At the r2SCAN+rVV10 level, rhombohedral HfHSeBr (space group R3m, No. 160) shows a shortest Hf–H distance of 2.06 Å, a shortest Hf–Se distance of 2.67 Å and a shortest H–Br distance of 2.74 Å.
At the r²SCAN level, rhombohedral Sc₈PSe₄S₃ (space group R-3m, No. 166) shows a shortest Sc–P distance of 2.55 Å, a shortest Sc–S distance of 2.58 Å and a shortest Sc–Se distance of 2.77 Å.
At the r²SCAN level, orthorhombic Sc₃Zr₅ (space group Cmmm, No. 65) shows a shortest Sc–Zr distance of 3.17 Å, a shortest Zr–Zr distance of 3.18 Å and a shortest Sc–Sc distance of 3.20 Å.
According to r2SCAN+rVV10, TcI3Cl (space group C2/m) has a shortest Tc–Cl distance of 2.33 Å and a shortest Tc–I distance of 2.67 Å.
According to r²SCAN, MnCu3Zn12 (space group P4/mmm) has a shortest Cu–Zn distance of 2.63 Å, a shortest Zn–Zn distance of 2.63 Å and a shortest Mn–Zn distance of 2.68 Å.
At the r²SCAN level, tetragonal Y₁₁Al₂Ge₈ (space group I4/mmm, No. 139) shows a shortest Al–Al distance of 2.65 Å, a shortest Ge–Ge distance of 2.76 Å and a shortest Y–Ge distance of 2.76 Å.
At the r2SCAN+rVV10 level, C14H7NaO8 (space group P-1) shows a shortest H–O distance of 0.97 Å, a shortest H–C distance of 1.08 Å, a shortest C–O distance of 1.20 Å, a shortest C–C distance of 1.38 Å and a shortest Na–O distance of 2.29 Å.
According to r²SCAN, trigonal CsPm(SeO₄)₂ (space group P-3, No. 147) has a shortest Se–O distance of 1.62 Å, a shortest Pm–O distance of 2.33 Å and a shortest Cs–O distance of 3.32 Å.
At the r2SCAN+rVV10 level, tetragonal Sr₂MgAu₃Sb₄ (space group P-4m2, No. 115) shows a shortest Au–Sb distance of 2.65 Å, a shortest Mg–Sb distance of 2.85 Å and a shortest Sr–Au distance of 3.55 Å.
According to r2SCAN+U, tetragonal NaLiUF₆ (space group P4₂nm, No. 102) has a shortest Li–F distance of 2.04 Å, a shortest U–F distance of 2.19 Å and a shortest Na–F distance of 2.23 Å.
According to r2SCAN+rVV10, C3H10Cl2N2O4 (space group P-1) has a shortest H–N distance of 1.02 Å, a shortest C–H distance of 1.08 Å, a shortest N–N distance of 1.44 Å, a shortest O–Cl distance of 1.44 Å and a shortest C–Cl distance of 1.76 Å.
At the r²SCAN level, Hf3CSe3 (space group P21/m) shows a shortest Hf–C distance of 2.26 Å and a shortest Hf–Se distance of 2.62 Å.
According to r²SCAN, La2Nb2O5Se2 (space group I4/mmm) has a shortest Nb–O distance of 1.89 Å, a shortest La–O distance of 2.58 Å and a shortest Nb–Se distance of 2.86 Å.
According to r²SCAN, NbPd4Al5 (space group P4/mmm) has a shortest Pd–Al distance of 2.62 Å and a shortest Nb–Al distance of 2.87 Å.
According to r²SCAN, orthorhombic Mn₂Pd₈S (space group Immm, No. 71) has a shortest Pd–S distance of 2.29 Å, a shortest Pd–Pd distance of 2.71 Å and a shortest Mn–Pd distance of 2.72 Å.
At the r²SCAN level, Sc2CBi (space group R-3m) shows a shortest Sc–C distance of 2.31 Å and a shortest Sc–Bi distance of 3.18 Å.